Simulation summary

(111) surface of silicon with one H atop every top-layer Si atom, etch step H2O2(g) → H2O (near the surface, with no covalent bond to it) + O (on its neighbour Si and the site's own Si), with the surface's Si-Si (the named bond) parted (the first reaction of H2O2 near the Si-Si back bond of (*Si)2SiF2; once the site has reacted with 1 HF), 1.15 nm² cell | r²SCAN+rVV10 | O-O interatomic distance at the saddle point, a bond the reaction breaks 1.64 Å | lower bound on ν‡, the imaginary frequency at the saddle point 315 cm^-1
Si0.5Ge0.5(100)-(2×1), with one H on each dimer atom, etch step H2O2(g) → H2O (near the surface, with no covalent bond to it) + O (on its neighbour Si and the site's own Ge), with the surface's Si-Ge (the named bond) parted (the first reaction of H2O2 near the Ge-Si dimer bond of (*Ge)2(*SiH)GeH), 1.22 nm² cell | r²SCAN+rVV10 (remark: one random arrangement of the alloy) | O-O interatomic distance at the saddle point, a bond the reaction breaks 1.70 Å | lower bound on ν‡, the imaginary frequency at the saddle point 385 cm^-1